Calculated properties

r2SCAN meta-GGA run on tetragonal BaO2 (I4/mmm) finished: nearest neighbours (O–O) = 1.48 Å, nearest neighbours (Ba–O) = 2.69 Å
r²SCAN+rVV10 run on Zn(TFSI)2 (ZnC4N2S4O8F12) (P2_1/c, monoclinic) finished: nearest neighbours (C–F) = 1.32 Å, nearest neighbours (S–O) = 1.42 Å, nearest neighbours (N–S) = 1.54 Å, nearest neighbours (Zn–O) = 2.03 Å
r²SCAN+U run on β-cobalt tetraborate finished: nearest neighbours (B–O) = 1.43 Å, nearest neighbours (Co–O) = 2.04 Å
r²SCAN+rVV10 run on TaTeS (P21/m) finished: nearest neighbours (Ta–S) = 2.41 Å, nearest neighbours (Ta–Te) = 2.86 Å
r2SCAN meta-GGA run on LiTa3O8 (P21/c) finished: nearest neighbours (Ta–O) = 1.85 Å, nearest neighbours (Li–O) = 2.09 Å
r2SCAN meta-GGA run on LaInO (P4/nmm, tetragonal) finished: nearest neighbours (La–O) = 2.37 Å, nearest neighbours (In–In) = 3.17 Å
r2SCAN meta-GGA run on RbAg3S2 (C2/m) finished: nearest neighbours (Ag–S) = 2.46 Å, nearest neighbours (Rb–S) = 3.39 Å
r²SCAN+U run on Fe(SO4)F (C2/c) finished: nearest neighbours (S–O) = 1.47 Å, nearest neighbours (Fe–F) = 1.94 Å
r2SCAN meta-GGA run on Ba3Lu2O6 (I4/mmm) finished: nearest neighbours (Lu–O) = 2.06 Å, nearest neighbours (Ba–O) = 2.57 Å
r²SCAN+U run on Ba2CoO4 (Pnma) finished: nearest neighbours (Co–O) = 1.78 Å, nearest neighbours (Ba–O) = 2.62 Å
r2SCAN meta-GGA run on RuIrO4 (Cmmm, orthorhombic) finished: nearest neighbours (Ru–O) = 1.95 Å, nearest neighbours (Ir–O) = 1.96 Å
r²SCAN+rVV10 run on PdGe2Te4 (R-3m, rhombohedral) finished: nearest neighbours (Pd–Te) = 2.72 Å, nearest neighbours (Ge–Te) = 2.76 Å
r2SCAN meta-GGA run on pyrochlore gadolinium zirconate finished: nearest neighbours (Zr–O) = 2.09 Å, nearest neighbours (Gd–O) = 2.29 Å
r²SCAN+rVV10 run on YO (P-3m1) finished: nearest neighbours (Y–O) = 2.22 Å
r2SCAN meta-GGA run on Ca3Ni2O7 (Cmc2_1, orthorhombic) finished: nearest neighbours (Ni–O) = 1.87 Å, nearest neighbours (Ca–O) = 2.24 Å
r²SCAN+rVV10 run on CuCrO4 (Imma) finished: nearest neighbours (Cr–O) = 1.59 Å, nearest neighbours (Cu–O) = 1.95 Å
r²SCAN+U+rVV10 run on CoTeO4 (P2/m, monoclinic) finished: nearest neighbours (Te–O) = 1.88 Å, nearest neighbours (Co–O) = 2.04 Å
r²SCAN+rVV10 run on SrCaIrSi (R3m) finished: nearest neighbours (Ir–Si) = 2.37 Å, nearest neighbours (Ca–Si) = 3.07 Å, nearest neighbours (Sr–Ir) = 3.22 Å
r²SCAN+U run on BaMo2O3(PO4)(P2O7) (Cc, monoclinic) finished: nearest neighbours (P–O) = 1.50 Å, nearest neighbours (Mo–O) = 1.69 Å, nearest neighbours (Ba–O) = 2.64 Å
r2SCAN meta-GGA run on orthorhombic copper zinc germanium sulfide finished: nearest neighbours (Ge–S) = 2.24 Å, nearest neighbours (Cu–S) = 2.28 Å, nearest neighbours (Zn–S) = 2.32 Å
r2SCAN meta-GGA run on LaNiBN (P4/nmm, tetragonal) finished: nearest neighbours (B–N) = 1.45 Å, nearest neighbours (Ni–B) = 2.14 Å, nearest neighbours (La–N) = 2.54 Å
r²SCAN+rVV10 run on C4H4O2N2 (P-1, triclinic) finished: nearest neighbours (H–O) = 1.02 Å, nearest neighbours (H–N) = 1.03 Å, nearest neighbours (C–H) = 1.08 Å, nearest neighbours (C–O) = 1.26 Å, nearest neighbours (C–N) = 1.31 Å
r2SCAN meta-GGA run on cadmium silicon phosphide (CdSiP2) (I-42d, tetragonal) finished: nearest neighbours (Si–P) = 2.26 Å, nearest neighbours (Cd–P) = 2.57 Å
r2SCAN meta-GGA run on PdP3 (Im-3) finished: nearest neighbours (P–P) = 2.20 Å, nearest neighbours (Pd–P) = 2.44 Å
r²SCAN+U+rVV10 run on iron oxybromide (FeOBr) (Pmmn, orthorhombic) finished: nearest neighbours (Fe–O) = 1.96 Å, nearest neighbours (Fe–Br) = 2.53 Å
r²SCAN+rVV10 run on AsTeSe4 (C2/m, monoclinic) finished: nearest neighbours (As–Se) = 2.66 Å, nearest neighbours (Te–Se) = 2.77 Å
r²SCAN+rVV10 run on AlVTe2O8 (P2_1/c, monoclinic) finished: nearest neighbours (V–O) = 1.62 Å, nearest neighbours (Al–O) = 1.81 Å, nearest neighbours (Te–O) = 1.87 Å
r²SCAN+rVV10 run on digallium pentatelluride (Ga2Te5) (Cc, monoclinic) finished: nearest neighbours (Ga–Te) = 2.57 Å, nearest neighbours (Te–Te) = 3.00 Å
r²SCAN+rVV10 run on AgSbS3 (R-3, rhombohedral) finished: nearest neighbours (Ag–S) = 2.43 Å, nearest neighbours (Sb–S) = 2.53 Å
r²SCAN+U run on CoB2O4 (C2/c) finished: nearest neighbours (B–O) = 1.44 Å, nearest neighbours (Co–O) = 2.07 Å
r2SCAN meta-GGA run on MgV6O15 (Cm) finished: nearest neighbours (V–O) = 1.56 Å, nearest neighbours (Mg–O) = 1.95 Å
r2SCAN meta-GGA run on YAl7N8 (Cm, monoclinic) finished: nearest neighbours (Al–N) = 1.85 Å, nearest neighbours (Y–N) = 2.13 Å